Calculated properties

Nb2C in P-3m1 was studied in r²SCAN, where its shear modulus equals 96 GPa and its Young's modulus equals 252 GPa.